r2SCAN gives defect pyrochlore RbFe$_{2}$F$_{6}$ a spin polarisation of a current along its best direction of 0.0 %, a largest altermagnetic splitting of 0.00 eV, a mean altermagnetic splitting of 0.000 eV and a lead of the best altermagnetic order over the best other of -4.1 meV per magnetic atom.